IInTe (P2₁/c, No. 14), nanosheet, thickness 1 layer
functional: PBE+D3(BJ)
cleavage energy: 0.27 J/m2

Al₂N₅Sc₃ (C2/m, No. 12), neutral vacancy on the N sublattice (V_{N}) (site 1 of 3), cell size N_atoms = 30
functional: PBEsol
mean outward shift of the defect site's first shell of neighbours: 0.074 Å
largest shift of a host atom: 0.119 Å

AsS₂SeTl₃ (Cm, No. 8)
functional: PBE
remark: doubtful: it includes the strain energy of another functional's geometry
energy of mixing from Tl3AsSe3 and Tl3AsS3 in the R3m structure: 0.631 meV/atom

Pb₃SSeTe (P3m1, No. 156), (112̄0) surface plane, slab thickness = 6.5 Å
functional: PBE
remark: doubtful: it includes the strain energy of another functional's geometry
surface energy: 0.40 J/m2